Simulation summary

MgBeGe<sub>2</sub>As<sub>3</sub>P (P1) / DFT (PBEsol) / theoretical bandgap energy: 0.57 eV
In<sub>2</sub>BiSbS<sub>2</sub> (Cm), -1% uniaxial strain along [010] / r2SCAN+rVV10 / theoretical bandgap energy: 1.09 eV